Q: What does r2SCAN give for BaCa3Ir (P6_3/mmc)?
A: The saturation magnetization is 0.037 T and the spin polarisation P(E_F) is 3 %.

Q: What does HSE06 give for cobalt mercury selenocyanate (I-4)?
A: The calculated direct gap E_g^dir is 3.37 eV and the calculated electronic band gap E_g with SOC included is 3.13 eV.

Q: What does r2SCAN give for Sc2PtZn3 (Fmmm)?
A: The mean Sc Bader volume is 11.2 Å3, the mean Pt Bader volume is 26.4 Å3 and the mean Zn Bader volume is 17.5 Å3.

Q: What does r2SCAN give for ZrPd12Cu6 (R-3)?
A: The magnitude of the Cu quadrupole coupling constant is 3.74 MHz and the highest-frequency Cu NQR line is 1.92 MHz.

Task: estimate the r²SCAN+U result for MgCoBO4 (Pnma).
Answer: elastic constant C11 276 GPa, elastic constant C12 105 GPa, elastic constant C13 103 GPa, elastic constant C22 364 GPa, elastic constant C23 130 GPa and elastic constant C33 429 GPa

Task: estimate the HSE06 result for Rh2NiSn (Fm-3m).
Answer: calculated band gap 0.00 eV

Task: estimate the r2SCAN result for TiTaMoRu (P4mm).
Answer: nearest-neighbour bond length d(Ti–Mo) 2.72 angstrom, nearest-neighbour bond length d(Ti–Ru) 2.72 angstrom and nearest-neighbour bond length d(Ta–Ru) 2.73 angstrom

Q: What does r2SCAN give for Zr4C3O (Cmmm)?
A: The bulk modulus B is 227 GPa.